Computed values

formula; system; method; remark; result
amorphous multicomponent oxide with In, Ga and Zn cations in a mole ratio of 5:1:3; "O atom (bonded to 3 In; 1.74 Å from the defect) at interstitial H (charge +1; as a hydroxyl; nearest metals Zn at 2.4 Å, In at 2.5 Å, In at 2.8 Å, In at 3.0 Å and In at 3.1 Å)"; r2SCAN; "such values missed their lab check; a learned potential made the glass"; "quadrupole coupling C_Q of ¹⁷O -3.39 MHz; field-gradient asymmetry η 0.69"
low-density a-InGaZnO4 (ρ = 4.75 g/cm³); O atom (bonded to 2 Ga and 1 Zn at 1.83 to 1.99 Å) (the higher in coupling of 2 such), defect-free, quenched sample 1; r2SCAN with semicore states; "such values missed their lab check; a learned potential made the glass"; quadrupole coupling C_Q of ¹⁷O 4.86 MHz